Computed values

r2SCAN run on trigonal intermetallic CoNi2CuSn4 (space group P3m1), +3.38% shear strain between [0001] and [11-20] finished: average distance from each atom to its closest neighbor = 2.540 Å, shortest Ni–neighbor distance in the first coordination shell = 2.506 Å, maximum first-shell Ni–neighbour separation r_max = 2.659 Å
r2SCAN run on tetragonal intermetallic Mg5RhAg (space group P4/mmm) finished: average DOS within approximately ±0.2 eV of the Fermi level = 0.392 states/eV per atom, Hill-averaged shear modulus GH = 25.27 GPa, Young's modulus E in the Hill approximation = 66.47 GPa, elastic stiffness coefficient c11 = 101.5 GPa, elastic stiffness coefficient c12 = 29.57 GPa, elastic stiffness coefficient c13 = 50.75 GPa